Crystal, Space group, Theory, Result
orthorhombic AuNbPt, Cmcm, DFT (r2SCAN), nearest neighbours (Nb–Pt) 2.77 Å; nearest neighbours (Au–Au) 2.81 Å
Zr2TaFe5B2, P4/mbm, DFT (r2SCAN), nearest neighbours (Fe–B) 2.10 Å; nearest neighbours (Ta–Fe) 2.55 Å; nearest neighbours (Zr–B) 2.60 Å
Mg4HfTa3N8, R-3m, DFT (r2SCAN), nearest neighbours (Ta–N) 2.16 Å; nearest neighbours (Hf–N) 2.19 Å; nearest neighbours (Mg–N) 2.20 Å
tetragonal HfNi4, P4/mmm, DFT (r2SCAN), nearest neighbours (Ni–Ni) 2.45 Å; nearest neighbours (Hf–Ni) 2.59 Å
orthorhombic H2SeSi, Pnna, r2SCAN+rVV10, nearest neighbours (Si–H) 1.48 Å; nearest neighbours (Si–Se) 2.28 Å
monoclinic AlCl3NS, P21/c, r2SCAN+rVV10, nearest neighbours (N–S) 1.65 Å; nearest neighbours (Al–N) 1.93 Å; nearest neighbours (Al–Cl) 2.10 Å
rhombohedral O12Os3Rb2Ru, R-3m, DFT (r2SCAN), nearest neighbours (Os–O) 1.87 Å; nearest neighbours (Ru–O) 1.94 Å; nearest neighbours (Rb–O) 3.12 Å
monoclinic Br8Mg2MnNa, P2/m, r2SCAN+U+rVV10, nearest neighbours (Mn–Br) 2.50 Å; nearest neighbours (Mg–Br) 2.63 Å; nearest neighbours (Na–Br) 2.78 Å
trigonal CeCu2KP2, P-3m1, DFT (r2SCAN), nearest neighbours (Cu–P) 2.34 Å; nearest neighbours (Ce–P) 3.01 Å; nearest neighbours (K–Cu) 3.39 Å
tetragonal CoSe2V, P-4m2, r2SCAN+rVV10, nearest neighbours (Co–Se) 2.42 Å; nearest neighbours (V–Se) 2.42 Å
Sc2Mn2Sn2C, C2/m, DFT (r2SCAN), nearest neighbours (Mn–C) 1.94 Å; nearest neighbours (Sc–C) 2.30 Å; nearest neighbours (Mn–Sn) 2.74 Å
tetragonal CTe4Y5, I4, r2SCAN+rVV10, nearest neighbours (Y–C) 2.47 Å; nearest neighbours (Y–Te) 3.04 Å
Y5Ni2, C2/c, DFT (r2SCAN), nearest neighbours (Y–Ni) 2.71 Å
FeNi2PdN, P4/mmm, DFT (r2SCAN), nearest neighbours (Ni–N) 1.89 Å; nearest neighbours (Fe–N) 1.93 Å; nearest neighbours (Fe–Pd) 2.67 Å
tetragonal Ba2ClO3Sc, P4/nmm, DFT (r2SCAN), nearest neighbours (Sc–O) 1.97 Å; nearest neighbours (Ba–O) 2.63 Å; nearest neighbours (Sc–Cl) 3.13 Å
tetragonal CuLa2Pt3Sb4, P-4m2, DFT (r2SCAN), nearest neighbours (Pt–Sb) 2.62 Å; nearest neighbours (Cu–Sb) 2.68 Å; nearest neighbours (La–Pt) 3.41 Å